DFT results

Task: estimate the DFT (PBEsol) result for monoclinic SnGeTa₂O₆ in C2, no. 5 (remark: doubtful: the cell and its end members may not have kept one structure).
Answer: energy of mixing ΔE_mix (reference states: SnTaO₃ and GeTaO₃, both in space group C2) -6.094 meV atom⁻¹